{"formula": "Mg2 O8 Si1 Sn1 Zn2", "sg": "Imm2, No. 44", "xc": "vdW-DF-cx", "formation energy referenced to the F-43m phases of Mg4SnSiO8 and Zn4SnSiO8 [meV/atom]": -6.059}